Computed values

## non-crystalline Ga-Zn oxide of metal composition Ga:Zn = 2:1, O atom (bonded to 3 Ga; 2.66 Å from the defect) at an O vacancy holding one H (charge +1; as H on metal; the missing O was bonded to 2 Ga and 1 Zn; nearest metals Ga at 2.1 Å, Zn at 2.4 Å, Ga at 2.5 Å, Ga at 2.6 Å and Zn at 3.2 Å)
LAK on r2SCAN geometries results
remark: such values missed their lab check; a learned potential made the glass
quadrupole coupling C_Q of ¹⁷O: 5.90 MHz

## amorphous InGaZnO4 of low density (4.75 g/cm³), O atom (bonded to 1 In, 2 Ga and 1 Zn; 2.88 Å from the defect) at an O vacancy with one H 4.1 Å away (charge +1; as H on metal; the missing O was bonded to 2 Ga and 1 Zn; the metals nearest to the vacant site are Zn at 2.0 Å, Ga at 2.5 Å, Ga at 3.3 Å, In at 3.6 Å and In at 3.7 Å)
LAK on r2SCAN geometries results
remark: such values missed their lab check; a learned potential made the glass; includes a lasting rearrangement of the glass
quadrupole coupling C_Q of ¹⁷O: 1.09 MHz

## amorphous In-Ga-Zn oxide (In:Ga:Zn = 3:2:1), O atom (bonded to 1 In, 1 Ga and 2 Zn; 2.70 Å from the defect) at interstitial H (charge -1; as a hydroxyl; nearest metals Zn at 2.4 Å, Zn at 2.6 Å, Ga at 2.7 Å, In at 2.7 Å and In at 3.0 Å)
LAK on r2SCAN geometries results
remark: such values missed their lab check; a learned potential made the glass; metals trap two of the electrons, and in HSE06 such forms are almost never as stable as charge +1; includes a lasting rearrangement of the glass
quadrupole coupling C_Q of ¹⁷O: 2.00 MHz

## non-crystalline Ga-Zn oxide of metal composition Ga:Zn = 1:5, O atom (neighbours Zn at 1.87 Å (which has 3 O), Zn at 1.89 Å (4 O), Zn at 1.89 Å (4 O), Zn at 2.20 Å (5 O); 3.66 Å from the defect) at an O vacancy (charge +2; the missing O was bonded to 4 Zn; nearest metals Zn at 2.3 Å, Zn at 2.4 Å, Zn at 2.6 Å, Zn at 3.3 Å and Zn at 3.4 Å)
DFT (r2SCAN) results
remark: such values missed their lab check; a learned potential made the glass
quadrupole coupling C_Q of ¹⁷O: 3.41 MHz
field-gradient asymmetry η: 0.36

## amorphous multicomponent oxide with In, Ga and Zn cations in a mole ratio of 1:4:1, O atom (bonded to 3 Ga; 3.88 Å from the defect) at an O vacancy holding two H (charge +2; as one H on metal and a hydroxyl; the missing O was bonded to 2 Ga and 1 Zn; nearest metals Ga at 1.8 Å, Ga at 1.9 Å, Zn at 2.6 Å, Ga at 2.9 Å and Ga at 3.7 Å)
LAK on r2SCAN geometries results
remark: such values missed their lab check; a learned potential made the glass
quadrupole coupling C_Q of ¹⁷O: 5.74 MHz

## non-crystalline In-Ga oxide of metal composition In:Ga = 1:2, O atom (bonded to 3 Ga; 2.82 Å from the defect) at an O vacancy with one H 4.3 Å away (charge +1; as H on metal; the missing O was bonded to 1 In and 2 Ga; the metals nearest to the vacant site are Ga at 1.9 Å, In at 2.0 Å, Ga at 2.3 Å, In at 2.9 Å and Ga at 3.5 Å)
HSE06 on r2SCAN geometries results
remark: such values missed their lab check; a learned potential made the glass
quadrupole coupling C_Q of ¹⁷O: 6.72 MHz

## amorphous multicomponent oxide with In, Ga and Zn cations in a mole ratio of 2:3:1, O atom (bonded to 1 In, 1 Ga and 1 Zn; 2.77 Å from the defect) at an O vacancy holding one H (charge +1; as H on metal; the missing O was bonded to 1 In, 1 Ga and 1 Zn; nearest metals In at 1.7 Å, Zn at 2.1 Å, Ga at 2.4 Å, In at 3.2 Å and In at 3.4 Å)
LAK on r2SCAN geometries results
remark: such values missed their lab check; a learned potential made the glass; includes a lasting rearrangement of the glass
quadrupole coupling C_Q of ¹⁷O: 3.58 MHz

## amorphous multicomponent oxide with In, Ga and Zn cations in a mole ratio of 3:1:1, O atom (bonded to 3 In; 1.97 Å from the defect) at interstitial H (charge -1; as a hydroxyl; nearest metals Ga at 2.4 Å, Ga at 2.4 Å, In at 3.0 Å, In at 3.0 Å and Zn at 3.3 Å)
HSE06 on r2SCAN geometries results
remark: such values missed their lab check; a learned potential made the glass; metals trap two of the electrons, and in HSE06 such forms are almost never as stable as charge +1; includes a lasting rearrangement of the glass
quadrupole coupling C_Q of ¹⁷O: 4.36 MHz

## non-crystalline In-Ga oxide of metal composition In:Ga = 1:5, O atom (bonded to 3 Ga at 1.81 to 1.93 Å), pristine, quenched model 5
r2SCAN with semicore states results
remark: such values missed their lab check; a learned potential made the glass
quadrupole coupling C_Q of ¹⁷O: 3.95 MHz

## amorphous In-Ga oxide (In:Ga = 2:1), O atom (bonded to 1 In and 2 Ga; to 2 In and 1 Ga without the defect; 3.50 Å from the defect) at interstitial H (charge -1; as a hydroxyl; nearest metals In at 2.6 Å, In at 2.6 Å, Ga at 2.8 Å, Ga at 2.9 Å and In at 2.9 Å)
DFT (r2SCAN) results
remark: such values missed their lab check; a learned potential made the glass; it may ionize in a larger cell; metals trap two of the electrons, and in HSE06 such forms are almost never as stable as charge +1; includes a lasting rearrangement of the glass
quadrupole coupling C_Q of ¹⁷O: 4.75 MHz
field-gradient asymmetry η: 0.49

## non-crystalline In-Zn oxide of metal composition In:Zn = 1:2, O atom (bonded to 2 In and 2 Zn; 3.81 Å from the defect) at interstitial H (charge -1; as H on metal; nearest metals Zn at 1.6 Å, Zn at 1.8 Å, Zn at 2.5 Å, In at 2.9 Å and Zn at 3.3 Å)
DFT (r2SCAN) results
remark: such values missed their lab check; a learned potential made the glass; usually not the lowest form at this charge
quadrupole coupling C_Q of ¹⁷O: 2.07 MHz
field-gradient asymmetry η: 0.42

## non-crystalline Ga-Zn oxide of metal composition Ga:Zn = 5:1, O atom (bonded to 3 Ga; 3.07 Å from the defect) at an O vacancy with one H 3.9 Å away (charge -1; as H on metal; the missing O was bonded to 2 Ga and 2 Zn; the metals nearest to the vacant site are Ga at 1.4 Å, Ga at 1.7 Å, Ga at 2.1 Å, Ga at 3.0 Å and Ga at 3.6 Å)
LAK on r2SCAN geometries results
remark: such values missed their lab check; a learned potential made the glass; metals trap two of the electrons
quadrupole coupling C_Q of ¹⁷O: -5.44 MHz

## non-crystalline In-Zn oxide of metal composition In:Zn = 5:1, O atom (bonded to 3 In and 1 Zn at 2.06 to 2.30 Å), pristine, quenched model 7
r2SCAN with semicore states results
remark: such values missed their lab check; a learned potential made the glass
quadrupole coupling C_Q of ¹⁷O: -1.62 MHz

## amorphous In-Ga-Zn oxide (In:Ga:Zn = 1:2:1), O atom (bonded to 1 In and 3 Ga; 3.25 Å from the defect) at an O vacancy with one H 3.5 Å away (charge -1; as H on metal; the missing O was bonded to 1 In and 2 Ga; the metals nearest to the vacant site are In at 1.5 Å, Ga at 1.7 Å, In at 2.6 Å, Ga at 2.9 Å and Ga at 3.2 Å)
HSE06 on r2SCAN geometries results
remark: such values missed their lab check; a learned potential made the glass; metals trap two of the electrons, and in HSE06 such forms are almost never as stable as charge +1
quadrupole coupling C_Q of ¹⁷O: 3.02 MHz

## amorphous In-Ga-Zn oxide (In:Ga:Zn = 2:1:3), O atom (bonded to 2 In and 1 Ga at 1.83 to 2.13 Å), defect-free, quenched sample 3
r2SCAN with semicore states results
remark: such values missed their lab check; a learned potential made the glass
quadrupole coupling C_Q of ¹⁷O: 5.53 MHz

## amorphous multicomponent oxide with In, Ga and Zn cations in a mole ratio of 10:1:1, O atom (bonded to 3 In and 1 Zn; 2.90 Å from the defect) at an O vacancy (charge +2; the missing O was bonded to 2 In and 1 Ga; nearest metals Ga at 2.1 Å, In at 2.4 Å, In at 2.4 Å, Zn at 2.9 Å and In at 3.5 Å)
DFT (r2SCAN) results
remark: such values missed their lab check; a learned potential made the glass
quadrupole coupling C_Q of ¹⁷O: -2.74 MHz
field-gradient asymmetry η: 0.54